{"formula": "SiB5C", "sg": "Cm", "case": "(10-1) surface", "xc": "r2SCAN", "remark": "may be polar", "surface energy [J/m2]": 2.87}
{"formula": "C3Sc4", "sg": "I-43d", "case": "(332) slab", "xc": "r²SCAN+rVV10", "remark": "may be polar", "surface energy [J/m2]": 2.31}
{"formula": "F7Mn2Mo", "sg": "C2", "case": "(110) slab", "xc": "r2SCAN", "remark": "may be polar", "surface energy [J/m2]": 0.62}
{"formula": "Li6NSb", "sg": "Cmme", "case": "(111) slab", "xc": "r²SCAN+rVV10", "surface energy [J/m2]": 0.54}
{"formula": "AlCo3NiSi3", "sg": "P1", "case": "(312) slab, ISPIN = 1", "xc": "r2SCAN", "surface energy [J/m2]": 2.31}
{"formula": "O4SiV2", "sg": "Imma", "case": "(120) slab", "xc": "r²SCAN+U", "surface energy [J/m2]": 1.57}
{"formula": "Pb2CrO5", "sg": "C2/m", "case": "(11-1) surface, no spin", "xc": "r²SCAN+rVV10", "surface energy [J/m2]": 0.47}
{"formula": "FeNiSbAs", "sg": "Pmn21", "case": "(010) surface", "xc": "r2SCAN", "surface energy [J/m2]": 0.76}
{"formula": "tungsten hemiboride", "sg": "I4/mcm", "case": "(103) slab", "xc": "PBEsol", "surface energy [J/m2]": 3.64}
{"formula": "BaKMoNbO6", "sg": "Fddd", "case": "(001) slab", "xc": "r2SCAN", "surface energy [J/m2]": 1.07}
{"formula": "MnCoB", "sg": "Fmmm", "case": "(101) surface", "xc": "r2SCAN", "surface energy [J/m2]": 2.46}
{"formula": "yttrium oxyselenide", "sg": "I4/mmm", "case": "(102) slab", "xc": "r²SCAN+rVV10", "surface energy [J/m2]": 1.11}
{"formula": "N2WZn", "sg": "P63mc", "case": "(10-12) slab", "xc": "r2SCAN", "surface energy [J/m2]": 2.32}
{"formula": "BaHgSnTe4", "sg": "Fdd2", "case": "(311) slab", "xc": "r²SCAN+rVV10", "surface energy [J/m2]": 0.42}
{"formula": "CoMn3", "sg": "P4/mmm", "case": "(111) slab", "xc": "r2SCAN", "surface energy [J/m2]": 1.94}
{"formula": "PTi2", "sg": "Pnma", "case": "(001) slab", "xc": "r2SCAN", "surface energy [J/m2]": 2.09}
{"formula": "neodymium disulfide", "sg": "P21/c", "case": "(10-2) slab", "xc": "r²SCAN+rVV10", "surface energy [J/m2]": 0.87}
{"formula": "Co3Mn2", "sg": "R-3m", "case": "(20-25) slab", "xc": "r2SCAN", "surface energy [J/m2]": 2.37}
{"formula": "FeIr2B", "sg": "P63/mmc", "case": "(20-21) surface", "xc": "r2SCAN", "surface energy [J/m2]": 2.24}
{"formula": "CoNi", "sg": "Pnma", "case": "(100) surface", "xc": "PBEsol", "surface energy [J/m2]": 2.61}
{"formula": "6H-carborundum", "sg": "P63mc", "case": "(20-23) slab", "xc": "r2SCAN", "remark": "may be polar", "surface energy [J/m2]": 3.57, "experiment": "SiC (hexagonal, P63mc): mean surface energy = 3 J/m²"}
{"formula": "Ti6VFe5N2", "sg": "R-3m", "case": "(11-20) surface", "xc": "r2SCAN", "surface energy [J/m2]": 2.55}
{"formula": "Li3WO4(OH)", "sg": "P63mc", "case": "(10-10) surface", "xc": "r2SCAN", "remark": "may be polar", "surface energy [J/m2]": 1.40}
{"formula": "Ni8Be3AlSi4", "sg": "R3", "case": "(3-1-21) surface, no spin", "xc": "r2SCAN", "surface energy [J/m2]": 2.26}